First-principles data

| formula | case | method | remark | log10 of the forward rate constant from the adsorbed state (s⁻¹) at 250 °C |
|---|---|---|---|---|
| amorphous SiO2 with 4.1 OH per nm² | reaction PhPO3H2 → C6H6O3P* + H* (by O-H scission, opening one of the surface's Si-O bonds; PhPO3H2 = phenylphosphonic acid), 1.45 nm² cell, gas at 10 Pa | transition-state theory on rev-vdW-DF2//r2SCAN+rVV10 | this method missed its lab check on sticking probabilities; one patch of a glass that a learned potential made; the slab has a lower form; with estimated vibrations | 1.1 |